{"compound": "clean (100) surface of TiN", "system": "reaction ZnEt2 → C4H9Zn* + H* (by C-H scission, on the surface's metal atoms; ZnEt2 = diethylzinc), surface cell area 1.16 nm²", "method": "RPBE//r2SCAN+rVV10", "remark": "r2SCAN+rVV10 missed its lab check on barriers", "reaction barrier from the adsorbed state [eV]": 1.92, "apparent activation energy relative to the separated reactants [eV]": 2.25}
{"compound": "β-Si3N4(0001) bearing 6.0 NH2 groups and 6.0 NH groups per nm²", "system": "reaction N-H* + SiH2Cl2 → N-SiH2Cl* + HCl (first ligand exchange), 1.50 nm² supercell", "method": "ωB97M-V//r2SCAN+rVV10 with a CCSD(T) cluster correction", "remark": "r2SCAN+rVV10 missed its lab check on barriers; the saddle may be that of another motion", "energy barrier measured from the adsorbed state [eV]": 0.37, "TS energy vs. separated reactants [eV]": -0.12, "activation energy of the reverse reaction starting from the adsorbed products [eV]": 0.48, "effective energy barrier including the desorption step (largest climb from any state to any later state) [eV]": 0.56}
{"compound": "amorphous TiO2 with 4.1 OH per nm²", "system": "reaction C6H11O* + H* → C6H12O at a full inhibitor layer of 3-hexyne (bound by hexyne + H* → C6H11*; 2.7 per nm²), 1.46 nm² cell", "method": "optB88-vdW//r2SCAN+rVV10", "remark": "r2SCAN+rVV10 missed its lab check on layers' densities and losses; one patch of a glass that a learned potential made", "energy barrier [eV]": 0.78, "reaction energy to the adsorbed products [eV]": 0.66, "ΔE_rxn to the separated products [eV]": 2.29, "product desorption energy [eV]": 1.63}
{"compound": "Si(100)-(2×1) slab fully H-capped at the dimers, one H per dimer atom", "system": "etch step (*Si)2Si(OH)2 + H2O(g) → (*Si)Si(OH)3 + *SiH (H2O breaking the Si-Si back bond; once the site has reacted with 1 H2O), 1.18 nm² supercell", "method": "RPBE//r2SCAN+rVV10", "remark": "r2SCAN+rVV10 missed its lab check on barriers", "energy barrier from the adsorbed state [eV]": 1.51, "ETS relative to the separated reactants [eV]": 1.32, "reverse barrier [eV]": 1.62}
{"compound": "bare W(110) slab", "system": "reaction Si(nPr)Cl3 → SiC3H7* + Cl* + Cl* + Cl* (Si(nPr)Cl3 = trichloro(propyl)silane), surface cell area 1.13 nm²", "method": "r2SCAN+rVV10", "remark": "this method missed its lab check on barriers; a higher saddle may lie on the way; an approximate top, which may be no true saddle", "reaction barrier from the adsorbed state [eV]": 0.21, "apparent activation energy relative to the separated reactants [eV]": -0.79}
{"compound": "H:Si(001)-2×1", "system": "reaction SiH3CH3(g) + H* → SiH2CH3* + H2(g) (exchange with a surface group; the two bonds swap partners) at a surface Ge atom next to Si, cell area 2.36 nm²", "method": "r2SCAN+rVV10", "remark": "not checked against measurements", "reaction barrier with respect to the adsorbed initial state [eV]": 2.06, "energy of the transition state with respect to the infinitely separated reactants [eV]": 1.82, "overall Ea (max. rise from any state to a later state, incl. desorption) [eV]": 2.06}
{"compound": "BSG oxide with a 4:15 B-to-Si atomic ratio (simulation cell Si30B8O72)", "system": "reaction B-O + H2O → B-OH + H-O of one molecule with one B-O bond, one representative bond, r = 1.37 Å, attacked atom B (neighbors O ×3), leaving atom O (neighbors B ×1, Si ×1, bond angle 130°)", "method": "PBE0-D3(BJ) on r2SCAN+rVV10 geometries", "remark": "barely checked against measurements; the glass is a bond-switching model; other bonds change too; probably about 0.2 eV too low, to judge by coupled cluster on molecules", "activation energy relative to the molecule's lowest-energy state next to the bond [eV]": 1.35}
{"compound": "fluorinated α-Al2O3(1-102), with 8.2 terminal F and 8.2 bridging F per nm²", "system": "etch step *AlF3 + HCl(g) → *AlF3-Cl + H (on 1 O) (HCl splitting its H-Cl bond), 1.22 nm² cell", "method": "HSE06-D3(BJ)//r2SCAN+rVV10", "remark": "not checked against measurements; a higher saddle may lie on the way; a lower path may exist; a surface atom is also pulled from its site; the saddle covers only a later part of the step; the surface is metastable, as it has a lower form", "activation energy Ea with respect to the adsorbed reactant state [eV]": 2.17, "ETS (relative to separated reactants) [eV]": 1.97, "effective activation energy Ea,eff (greatest rise from any state to any later state) [eV]": 2.17}